compound & system & theory & remark & result \\
\hline
a-InGaZnO₄ & Zn atom (bonded to 4 O; 3.16 Å from the defect) at an O vacancy (charge 0; the missing O was bonded to 2 In, 1 Ga and 1 Zn; nearest metals Ga at 1.4 Å, In at 2.0 Å, Zn at 2.5 Å, In at 2.7 Å and Zn at 3.2 Å) & r²SCAN & such values missed their lab check; a learned potential made the glass & quadrupole coupling C_Q of ⁶⁷Zn 16.0 MHz; field-gradient asymmetry η 0.38 \\
amorphous mixed oxide of indium, gallium and zinc in the atomic proportions 1:1:4 & Zn atom (bonded to 4 O; 3.68 Å from the defect) at an O vacancy holding two H (charge 0; as two H on metals; the missing O was bonded to 1 In and 3 Zn; nearest metals Zn at 1.9 Å, Zn at 2.1 Å, Zn at 2.3 Å, In at 2.6 Å and Zn at 3.1 Å) & r²SCAN & such values missed their lab check; a learned potential made the glass; the sign means little, as η is near 1 & quadrupole coupling C_Q of ⁶⁷Zn -18.7 MHz; field-gradient asymmetry η 0.98 \\
amorphous mixed oxide of indium, gallium and zinc in the atomic proportions 1:2:1 & Zn atom (bonded to 4 O at 1.94 to 2.06 Å), sample 2, generated by quenching, no defect introduced & r2SCAN with semicore states & such values missed their lab check; a learned potential made the glass & quadrupole coupling C_Q of ⁶⁷Zn -19.9 MHz \\
amorphous mixed oxide of indium, gallium and zinc in the atomic proportions 3:1:1 & Zn atom (bonded to 4 O at 1.92 to 2.11 Å), sample 3, generated by quenching, no defect introduced & r2SCAN with semicore states & such values missed their lab check; a learned potential made the glass & quadrupole coupling C_Q of ⁶⁷Zn -31.5 MHz \\
amorphous mixed oxide of indium, gallium and zinc in the atomic proportions 2:2:1 & Zn atom (bonded to 4 O and 1 H; to 5 O without the defect; 1.85 Å from the defect) at interstitial H (charge -1; as H on metal; nearest metals Ga at 1.8 Å, Zn at 1.9 Å, In at 2.0 Å, Ga at 3.3 Å and Zn at 3.7 Å) & r²SCAN & such values missed their lab check; a learned potential made the glass; usually not the lowest form at this charge & quadrupole coupling C_Q of ⁶⁷Zn 22.0 MHz; field-gradient asymmetry η 0.66 \\
amorphous mixed oxide of indium, gallium and zinc in the atomic proportions 1:3:2 & Zn atom (bonded to 4 O; 3.50 Å from the defect) (the higher in coupling of 2 such) at an O vacancy holding one H (charge -1; as H on metal; the missing O was bonded to 3 Ga; nearest metals Ga at 1.4 Å, In at 2.1 Å, Zn at 2.4 Å, Ga at 3.3 Å and Ga at 3.4 Å) & r²SCAN & such values missed their lab check; a learned potential made the glass; metals trap two of the electrons, and in HSE06 such forms are almost never as stable as charge +1; the sign means little, as η is near 1 & quadrupole coupling C_Q of ⁶⁷Zn 29.8 MHz; field-gradient asymmetry η 0.91 \\
a-In-Zn-O (cation ratio In:Zn = 1:3) & Zn atom (bonded to 4 O; 2.65 Å from the defect) at an O vacancy (charge +2; the missing O was bonded to 4 Zn; nearest metals Zn at 2.4 Å, Zn at 2.5 Å, Zn at 2.5 Å, Zn at 2.6 Å and Zn at 2.8 Å) & r²SCAN & such values missed their lab check; a learned potential made the glass & quadrupole coupling C_Q of ⁶⁷Zn 15.4 MHz; field-gradient asymmetry η 0.32 \\
amorphous In-Zn oxide (In:Zn = 5:1) & Zn atom (bonded to 4 O; 3.54 Å from the defect) at interstitial H (charge +1; as a hydroxyl; nearest metals Zn at 2.6 Å, In at 2.7 Å, Zn at 2.8 Å, In at 2.9 Å and In at 3.2 Å) & LAK on r2SCAN geometries & such values missed their lab check; a learned potential made the glass; the sign means little, as η is near 1 & quadrupole coupling C_Q of ⁶⁷Zn 10.3 MHz \\
amorphous In-Ga-Zn oxide (In:Ga:Zn = 10:1:1) & Zn atom (bonded to 5 O at 2.01 to 2.18 Å), defect-free, quenched sample 2 & r2SCAN with semicore states & such values missed their lab check; a learned potential made the glass & quadrupole coupling C_Q of ⁶⁷Zn 26.7 MHz \\
amorphous mixed oxide of indium, gallium and zinc in the atomic proportions 4:2:3 & Zn atom (bonded to 4 O; 3.68 Å from the defect) at an O vacancy holding one H (charge +1; as H on metal; the missing O was bonded to 1 In, 1 Ga and 1 Zn; nearest metals Ga at 1.9 Å, Zn at 2.3 Å, In at 2.6 Å, Zn at 3.0 Å and In at 3.5 Å) & HSE06 on r2SCAN geometries & such values missed their lab check; a learned potential made the glass & quadrupole coupling C_Q of ⁶⁷Zn 28.7 MHz \\
amorphous In-Ga-Zn oxide (In:Ga:Zn = 5:1:6) & Zn atom (bonded to 4 O at 1.91 to 2.34 Å), defect-free, quenched sample 2 & HSE06 on r2SCAN geometries & such values missed their lab check; a learned potential made the glass & quadrupole coupling C_Q of ⁶⁷Zn 31.8 MHz \\
amorphous mixed oxide of indium, gallium and zinc in the atomic proportions 3:1:2 & Zn atom (bonded to 5 O; to 4 O without the defect; 3.53 Å from the defect) at interstitial H (charge -1; as a hydroxyl; nearest metals In at 2.4 Å, In at 2.5 Å, Ga at 2.6 Å, Zn at 2.7 Å and Zn at 2.8 Å) & r²SCAN & such values missed their lab check; a learned potential made the glass; metals trap two of the electrons, and in HSE06 such forms are almost never as stable as charge +1 & quadrupole coupling C_Q of ⁶⁷Zn 9.2 MHz; field-gradient asymmetry η 0.60 \\
amorphous mixed oxide of indium, gallium and zinc in the atomic proportions 1:3:6 & Zn atom (neighbours O at 2.01, 2.08 and 2.11 Å; H at 1.70 Å; nearest metal Ga at 2.97 Å; 1.7 Å from the defect) at interstitial H (charge -1; as H on metal; nearest metals Zn at 1.7 Å, Zn at 1.7 Å, Zn at 2.9 Å, Ga at 3.0 Å and Zn at 3.3 Å) & HSE06 on r2SCAN geometries & such values missed their lab check; a learned potential made the glass; usually not the lowest form at this charge; includes a lasting rearrangement of the glass & quadrupole coupling C_Q of ⁶⁷Zn -12.8 MHz; field-gradient asymmetry η 0.54 \\
amorphous Ga-Zn oxide (Ga:Zn = 2:1) & Zn atom (bonded to 3 O at 1.84 to 1.90 Å), defect-free, quenched sample 2 & r²SCAN & such values missed their lab check; a learned potential made the glass & quadrupole coupling C_Q of ⁶⁷Zn 61.5 MHz; field-gradient asymmetry η 0.21 \\
amorphous Ga-Zn oxide (Ga:Zn = 1:2) & Zn atom (bonded to 4 O at 1.93 to 2.18 Å), defect-free, quenched sample 2 & r2SCAN with semicore states & such values missed their lab check; a learned potential made the glass & quadrupole coupling C_Q of ⁶⁷Zn 25.4 MHz \\
amorphous mixed oxide of indium, gallium and zinc in the atomic proportions 1:4:1 & Zn atom (bonded to 5 O at 1.95 to 2.33 Å), sample 2, generated by quenching, no defect introduced & HSE06 on r2SCAN geometries & such values missed their lab check; a learned potential made the glass & quadrupole coupling C_Q of ⁶⁷Zn -15.9 MHz \\
amorphous mixed oxide of indium, gallium and zinc in the atomic proportions 1:1:2 & Zn atom (bonded to 4 O; 3.85 Å from the defect) at an O vacancy (charge 0; the missing O was bonded to 1 In, 1 Ga and 1 Zn; nearest metals Ga at 1.4 Å, In at 1.8 Å, Zn at 2.4 Å, Zn at 3.2 Å and Zn at 3.3 Å) & r²SCAN & such values missed their lab check; a learned potential made the glass & quadrupole coupling C_Q of ⁶⁷Zn -13.3 MHz; field-gradient asymmetry η 0.50 \\
a-In-Zn-O (cation ratio In:Zn = 1:1) & Zn atom (bonded to 4 O at 1.92 to 2.03 Å) (the lower in coupling of 2 such), sample 3, generated by quenching, no defect introduced & r²SCAN & such values missed their lab check; a learned potential made the glass & quadrupole coupling C_Q of ⁶⁷Zn -12.5 MHz; field-gradient asymmetry η 0.79 \\
amorphous mixed oxide of indium, gallium and zinc in the atomic proportions 2:1:1 & Zn atom (bonded to 4 O; 2.40 Å from the defect) at interstitial H (charge -1; as H on metal; nearest metals Ga at 1.6 Å, Zn at 2.4 Å, In at 2.7 Å, In at 3.3 Å and In at 3.3 Å) & r²SCAN & such values missed their lab check; a learned potential made the glass; usually not the lowest form at this charge & quadrupole coupling C_Q of ⁶⁷Zn -24.7 MHz; field-gradient asymmetry η 0.70 \\
amorphous mixed oxide of indium, gallium and zinc in the atomic proportions 2:1:2 & Zn atom (bonded to 4 O; 3.95 Å from the defect) at interstitial H (charge +1; as a hydroxyl; nearest metals Zn at 2.5 Å, Zn at 2.6 Å, In at 2.8 Å, Zn at 2.9 Å and Zn at 3.0 Å) & LAK on r2SCAN geometries & such values missed their lab check; a learned potential made the glass & quadrupole coupling C_Q of ⁶⁷Zn 22.0 MHz \\
amorphous In-Ga-Zn oxide (In:Ga:Zn = 4:1:1) & Zn atom (bonded to 5 O at 2.02 to 2.22 Å) (the higher in coupling of 2 such), defect-free, quenched sample 4 & r2SCAN with semicore states & such values missed their lab check; a learned potential made the glass & quadrupole coupling C_Q of ⁶⁷Zn 17.7 MHz \\
amorphous mixed oxide of indium, gallium and zinc in the atomic proportions 2:1:3 & Zn atom (bonded to 6 O; 2.50 Å from the defect) at interstitial H (charge -1; as a hydroxyl; nearest metals Zn at 2.5 Å, Zn at 2.5 Å, Zn at 2.6 Å, In at 2.7 Å and In at 2.7 Å) & HSE06 on r2SCAN geometries & such values missed their lab check; a learned potential made the glass; metals trap two of the electrons, and in HSE06 such forms are almost never as stable as charge +1; includes a lasting rearrangement of the glass & quadrupole coupling C_Q of ⁶⁷Zn -11.5 MHz \\